First-principles data

r2SCAN+rVV10 with HSE06 band edges gives a vertical WTeSe/ZrSe<sub>2</sub> heterostructure of monolayers a conduction band offset ΔE<sub>c</sub> (positive if lower in ZrSe<sub>2</sub>) of 0.946 eV.